First-principles data

At the r2SCAN+D4 level, Na6Ga2As3P (space group Cm, no. 8) shows a ΔEf of -0.54 eV per atom.
According to HSE06, FeRh2Sn (space group I4/mmm, no. 139) has an average volume per atom of 14.9 Å3/atom.
At the rVV10 level, Ge3ScGaTe6 (space group R3m) shows a D(E) averaged from about 0.4 eV below to about 0.4 eV above EF of 0.375 states/eV per atom.
At the r2SCAN+rVV10 level, WMo2O8 (space group P-3m1) (+1.5% biaxial strain in the (0001) plane) shows a computed energy band gap of 0.00 eV.
At the BEEF-vdW level, GaN (gallium(III) nitride) ((11-20)-plane biaxial strain: +1%) shows a strain energy per atom of 2.491 meV per atom and a ⟨σ∥⟩ (tension positive) of 3.489 GPa.
At the BEEF-vdW level, BaCaSbF (space group P4/nmm) (remark: without LO-TO splitting) shows an ω_max(Γ) of 225 cm^-1.
At the PET-MAD-S 1.6 (machine-learned potential) level, Hg4ZnS4Te (space group Imm2) (remark: without LO-TO splitting) shows an ω_max(Γ) of 271 cm^-1.
According to r2SCAN+D3(BJ), SbS2 (space group C2/m, no. 12) has an average volume per atom of 23.2 Å3/atom.